1. tetragonal InAlP2 in No. 115, interstitial Ar: HSE distance from the Ar atom to its nearest neighbour, Al (charge +2) 2.51 Å, distance from the Ar atom to its nearest neighbour, Al (charge 0) 2.58 Å